DFT results

formula & space group & case & method & remark & result \\
\hline
CaNi3(CO3)4 & R32 & calculated at 300 K & r2SCAN+U & - & single-grain lattice thermal conductivity κ_l (a axis, 100 nm grain) 2.4 W/(m·K); lattice thermal conductivity along the b axis within a single 100 nm grain 2.4 W/(m·K); intragranular κ_lat along the c axis (grain size 100 nm) 2.8 W/(m·K) \\
Nd3GaO6 (neodymium gallium oxide) & Cmc21 & - & r²SCAN & signs depend on the cell's orientation & SHG tensor component d33 -2.44 pm/V; SHG tensor component d31 1.56 pm/V; SHG tensor component d32 1.21 pm/V \\